Computed values

| compound | system | theory | remark | E − E_wz [meV per formula unit] |
|---|---|---|---|---|
| zb-AlN:Mg,Ge with Mg on 25% and Ge on 25% of cation sites | fully relaxed, single Al₂₄Mg₁₂Ge₁₂N₄₈ SQS | r2SCAN+rVV10 | not checked against measurements | 41.2 |
| layered hexagonal AlN alloyed with Be and Ti (25% and 25% of the cation sublattice, respectively), flat layers imposed | fully relaxed, single Al₂₄Be₁₂Ti₁₂N₄₈ SQS | GGA-PBEsol | not checked against measurements | 73.6 |
| layered hexagonal phase of ZnS with a magnesium cation fraction of 4.17%, constrained to stay flat | fully relaxed, single Zn₄₆Mg₂S₄₈ SQS | r²SCAN | not checked against measurements | 335.1 |
| layered hexagonal (held flat) AlN with Y on 25% of the cation sites, with the dopants confined to every second basal plane | stress-free, Al36Y12N48 cell | r2SCAN+rVV10 | not checked against measurements | 201.7 |
| layered hexagonal (held flat) ZnO with In on 12.5% of the cation sites and compensating vacancies on 6.25% of the cation sites | stress-free, one quasi-random Zn39In6O48 cell | r²SCAN | not checked against measurements | 61.7 |
| zb-AlN:Li,Hf with Li on 4.17% and Hf on 8.33% of cation sites | fully relaxed, single Al₄₂Hf₄Li₂N₄₈ SQS | r²SCAN | not checked against measurements | 89.0 |
| layered hexagonal phase of GaN with an iron cation fraction of 8.33%, constrained to stay flat | fully relaxed, single Ga₄₄Fe₄N₄₈ SQS | GGA-PBEsol | not checked against measurements | 423.8 |
| zinc blende ZnS with Mg on 16.7% of the cation sites | stress-free, one quasi-random Zn40Mg8S48 cell | HSE06 on r2SCAN+rVV10 geometries | not checked against measurements | 0.0 |
| cubic rocksalt (B1) ZnO with 25% manganese substitution on the cation sublattice | fully relaxed, single Zn₃₆Mn₁₂O₄₈ SQS | HSE06 on r2SCAN+rVV10 geometries | the same calculation in r2SCAN+rVV10 missed its lab check; an electronic state is unsure; a structure has almost no gap, so the k-mesh may be too coarse | 200.2 |
| zinc blende AlN with Li on 8.33% of the cation sites and V on 8.33% of the cation sites | stress-free, one quasi-random Al40Li4V4N48 cell | LDA | not checked against measurements; a structure has almost no gap, so the k-mesh may be too coarse; an electronic state is unsure | -7.7 |
| AlN in the NaCl (B1) structure containing 4.17% lithium and 4.17% tantalum on the metal sites | fully relaxed, single Al₄₄Li₂Ta₂N₄₈ SQS | HSE06 on r2SCAN+rVV10 geometries | the same calculation in r2SCAN+rVV10 missed its lab check | 231.6 |
| layered hexagonal GaN alloyed with Li and Si (12.5% and 25% of the cation sublattice, respectively), flat layers imposed | fully relaxed, single Ga₃₀Si₁₂Li₆N₄₈ SQS | r2SCAN+rVV10 | not checked against measurements | 414.0 |